Within Boltzmann equation in r2SCAN+U, NiHfSi2O7 (C2) (temperature: 300) (remark: without scattering by spins) is found to have a directionally averaged κL at 300 K (BTE, r2SCAN+U) of 3.63 W/(m K), a r2SCAN+U phonon thermal conductivity at 300 K in the direction of poorest heat conduction of 3.20 W/(m K) and a κ_lat anisotropy ratio (max/min) at 300 K from BTE calculations using r2SCAN with a Hubbard U correction of 1.19. Ni2Ga2Ge2O9 (P-3c1) (temperature: 300) was studied in Boltzmann equation in r2SCAN+U (remark: without scattering by spins), where its directionally averaged κL at 300 K (BTE, r2SCAN+U) equals 12.44 W/(m K), its r2SCAN+U phonon thermal conductivity at 300 K in the direction of poorest heat conduction equals 10.9 W/(m K) and its κ_lat anisotropy ratio (max/min) at 300 K from BTE calculations using r2SCAN with a Hubbard U correction equals 1.41.